## monoclinic WO3 [P21/c, monoclinic], Mg substituting for W (MgW) (site 1 of 2), 1/8 substitution
DD-r2SCANH results
remark: doubtful: the k-mesh, or the interpolation on it, may be too coarse
calculated electronic gap between occupied and empty levels: 0.559 eV

## K2AuMnBr6 [P-1]
HSE06 results
calculated electronic gap between occupied and empty levels: 1.340 eV
largest on-site spin moment: 4.067 μB

## elpasolite-type FeLiK2F6 [Fm-3m, cubic], neutral K monovacancy (VK), calculated in a cell of 30 atoms
PBEsol results
calculated electronic gap between occupied and empty levels: 0.000 eV

## AgBaSb [P63/mmc, hexagonal], Cd substituting for Ag (CdAg), 1/8 substitution
r2SCAN+rVV10 results
calculated electronic gap between occupied and empty levels: 0.000 eV

## SnSb4Se7 [P-3m1, trigonal]
optB86b-vdW results
calculated electronic gap between occupied and empty levels: 0.041 eV

## GaInPSb [Cm, monoclinic], neutral In monovacancy (VIn) (next to 1 P and 3 Sb), calculated in a cell of 36 atoms
HSE06 results
calculated electronic gap between occupied and empty levels: 0.000 eV

## Ge2Si [P21], neutral Si vacancy (site 1 of 2), 24-atom cell
HSE06 results
calculated electronic gap between occupied and empty levels: 0.055 eV

## FeCl3 [P1, triclinic], Te substituting for Cl (TeCl) (site 3 of 6), 1/24 substitution
HSE06+D3(BJ) results
calculated electronic gap between occupied and empty levels: 1.016 eV
net spin magnetization integrated over the cell: 1 μB
largest on-site spin moment: 3.970 μB